Si replacing C in MgHf2C (magnesium hafnium carbide) in #166 (1-in-13 replacement) was studied in r²SCAN+SOC (remark: doubtful: it includes the strain energy of another functional's geometry), where its ΔE_sub equals 2.85 eV.
As replacing Te in KTlTe2 (potassium thallium telluride) in #140 (1-in-16 replacement) was studied in optPBE-vdW (remark: doubtful: it includes the strain energy of another functional's geometry), where its ΔE_sub equals 1.44 eV.
In replacing Zn in Ti-Pd-Zn compound Ti2PdZn in #216 (1-in-8 replacement) was studied in SOGGA (remark: doubtful: it includes the strain energy of another functional's geometry), where its ΔE_sub equals -0.01 eV.
In substituting for Zn (6-fold site) in TaZn2 in P63/mmc (1 in 24) was studied in MACE-MPA-0 (machine-learned potential), where its ΔE_sub equals 0.82 eV.
Within r²SCAN+rVV10, Pb substituting for Al (site 2 of 3) in Ga5Al3As8 in R3m (1 in 9) is found to have a ΔE_sub of 2.34 eV.
Fe replacing Mg in MgC2 (magnesium carbide) in #136 (1-in-16 replacement) was studied in r²SCAN+rVV10, where its ΔE_sub equals 2.54 eV.
Br replacing Se in SnHf4C2Se in #187 (1-in-4 replacement) was studied in PET-MAD-S 1.6 (machine-learned potential), where its ΔE_sub equals 1.38 eV.
Cd substituting for Ag (next to 3 La and 6 Mg) in MgLaAg in P31m (1 in 9) was studied in GGA-PBEsol, where its ΔE_sub equals 0.07 eV.
Within MACE-MPA-0 (machine-learned potential), Ge replacing In (next to 3 As and 1 P) in ordered In0.4Ga0.6P0.4As0.6 in #8 (1-in-6 replacement) is found to have a ΔE_sub of 0.55 eV.
Within rMS-RPBEl, In replacing Zn (site 6 of 7) in ordered Mg0.125Zn0.875Se0.25Te0.75 in #8 (1-in-14 replacement) (remark: doubtful: it includes the strain energy of another functional's geometry) is found to have a ΔE_sub of 1.05 eV.
Mg replacing Ca in Ca-Y-Au-Ga compound CaYAu2Ga4 in #38 (1-in-4 replacement) was studied in r²SCAN, where its ΔE_sub equals 1.35 eV.
Si replacing Ga (site 2 of 4) in Al2Ga4P3Sb3 in #156 (1-in-12 replacement) was studied in r²SCAN (remark: doubtful), where its ΔE_sub equals 1.19 eV.
Ag substituting for Ca in CaGe2O5 in Pbam (1 in 4) was studied in r²SCAN, where its ΔE_sub equals 8.10 eV.
Ge replacing Cd in stannite CdCu2SiTe4 in #121 (1-in-4 replacement) was studied in r²SCAN, where its ΔE_sub equals 1.79 eV.
Within MACE-MPA-0 (machine-learned potential), Ga substituting for Al in Mn3Co4Al in I4/mmm (1 in 4) is found to have a ΔE_sub of 0.47 eV.
Re replacing Al in alpha2-AlTi3 (1-in-6 replacement) was studied in PET-OMat-S (machine-learned potential), where its ΔE_sub equals 1.24 eV.